[rev-vdW-DF2] reaction Ru(C6H6)(chd)* → Ru(cyclo[CCHCHCHCHCH])(chd)* + H* on Ru(10-15) precovered with 1.2 chd per nm², 1.69 nm² cell, chd: 1,3-cyclohexadiene (remark: this method missed its lab check on clean surfaces' barriers): transition-state energy referenced to the vapour-phase reactant = -2.59 eV, ΔETS relative to the clean surface (gas-phase reference for both) = 1.25 eV